{"compound": "Cs4AuCuAs2", "space_group": "C2/m, no. 12", "system": "ε_[100] = +1.5%, uniaxial", "method": "PBEsol", "volume [Å³/atom]": 34}
{"compound": "TaAgNi2", "space_group": "I4/mmm", "method": "HSE06", "remark": "without LO-TO splitting", "highest zone-center phonon [cm-1]": 229}